First-principles data

lithium magnesium nitride (Li15Mg3N7) (space group No. 156) / DFT-r2SCAN / formation energy: -0.55 eV atom⁻¹